transition-state theory on optB88-vdW//r2SCAN+rVV10 run on methylated amorphous SiO2 (a model of SiOCH), with 2.8 Si-CH3 and 1.4 OH per nm², SiCl4 adsorbed, 1.45 nm² cell (remark: not checked against measurements; one patch of a glass that a learned potential made; the slab may have a lower form) finished: k_B T² d ln k_des/dT for molecular desorption at 250 °C = 0.51 eV, log10 k_des (k_des in s⁻¹) for desorption of the intact molecule at 150 °C = 9.6, log10 k_des (k_des in s⁻¹) for desorption of the intact molecule at 250 °C = 10.8, log10 k_des (k_des in s⁻¹) for desorption of the intact molecule at 350 °C = 11.5, log10 k_des (k_des in s⁻¹) for desorption of the intact molecule at 450 °C = 12.1